DFT results

r2SCAN+rVV10 run on SiHMe3 adsorbed on hydroxylated monoclinic HfO2(-111), with 2.3 terminal OH, 2.3 bridging OH and 2.3 H2O per nm², coverage 0.76 per nm², intact finished: d_min(H_ads-Hf_surf) = 2.26 Å, largest change in d(Si–H) from the free to the adsorbed molecule = 0.018 Å, largest change in d(Si–C) from the free to the adsorbed molecule = -0.013 Å